{"compound": "C2 Cd1 Ga1 Mn6", "space_group": "P4/mmm", "method": "SevenNet-0 (machine-learned potential)", "lowest optical phonon frequency at Γ (imaginary shown as negative) [cm-1]": 59.89}
{"compound": "TiSiC2", "space_group": "R3m", "system": "on the lattice of ZrSiC2", "method": "r2SCAN", "lowest optical phonon frequency at Γ (imaginary shown as negative) [cm-1]": 189.4, "average high-frequency dielectric constant": 11.86, "directionally averaged long-wavelength refractive index": 3.445}